Calculated properties

compound  symmetry  system  theory  remark  result  lab value
LiPN₂  I4̄2d  -  r²SCAN  -  mass density 2.93 g cm⁻³; ΔE vs. competing phases -210 meV/atom  -
ordered Sc₁.₅Al₀.₅N  P6₃/mmc  temperature: 300, mass of: Al, mass: 3.0  Boltzmann equation in r2SCAN, with Al's mass set to 3  without scattering by electrons; metallic, and in good metals electrons carry most of the heat; the lattice part leaves out scattering by electrons, so may be too high  r2SCAN lattice thermal conductivity κ_lat in the b direction at 300 K from the Boltzmann transport equation with one element's mass altered 20.49 W/(m·K); r²SCAN Boltzmann transport lattice thermal conductivity κ_lat along c at 300 K with an artificial mass for one element 10.20 W/(m·K)  -
Ti₃GeO₈  C222  -  r²SCAN  -  mass density 4.25 g cm⁻³; ΔE vs. competing phases 29 meV/atom; energy of cohesion 6.29 eV per atom  -
Sn₃TiBa₄Si₁₂O₃₆  P312  -  r²SCAN  -  rigidity modulus 56 GPa; E 146 GPa  -
melilite-type Be₂Er₂GeO₇  -  (100) surface plane  r²SCAN  -  surface formation energy 1.29 J/m^2  -
In₇Cs₂Sb  P4̄m2  -  r2SCAN+rVV10  -  V/N 32.3 Å³/atom  -
Al₆TaTi  P4/mmm  -  r²SCAN  -  V/N 15.7 Å³/atom  -
V₄ZnCu₃O₁₄  P1  gap: own, wavelength: 193, period: 100, width: 30, height: 150  Meep, on r2SCAN+U  -  polarization extinction ratio (PER) of the wire grid at 193 nm 23.7 dB; WGP transmittance at 193 nm 28 %  -
Ba₃Ge₂N₂  P2₁/m  -  r2SCAN+rVV10  -  net transport spin polarization along the majority-spin direction 0.00 %; Fermi velocity (RMS average) 4.40 10⁵ m/s; minimum plasma energy ħω_p over all directions 0.39 eV; ρλ product 56.1 10⁻¹⁶ Ω m²; ρλ along the best axis 19.7 10⁻¹⁶ Ω m²; plasma frequency along the a axis 0.47 eV  -
chalcopyrite GaCuTe₂  -  -  r2SCANh  -  ion-clamped dielectric constant 9.94; frequency of the lowest Γ-point optical mode 60 1/cm; wavenumber of the highest vibrational mode at the Brillouin zone center with TO–LO splitting 221 1/cm  electronic permittivity = 8 (chalcopyrite, from refractive index squared)
anti-Th3P4-type Nd₄Sb₃  -  (310) surface plane  r2SCAN+rVV10  -  surface formation energy 1.10 J/m^2  -
Nb₃Zr  Immm  -  r²SCAN  -  mass density 8.02 g cm⁻³; ΔE vs. competing phases 72 meV/atom; energy of cohesion 6.18 eV per atom; total density of states (TDOS) at E_F 1.52 per eV per atom  -
fcc La  -  (331) surface plane  r²SCAN  -  work function φ 2.92 eV  La (α, hexagonal, P63/mmc): work function = 3.5 eV
monoclinic FeAsO₄  P2₁/c  (102̄) surface plane  r2SCAN+U  -  surface formation energy 0.77 J/m^2  -
Ta₃S₂  Aem2  -  r²SCAN  only rough, in a semimetal  second-highest principal plasma energy divided by the highest 0.89  -
ZnLiPS₄  I4̄  -  r2SCAN+rVV10  -  net magnetic moment μ 0.00 μ_B/atom  -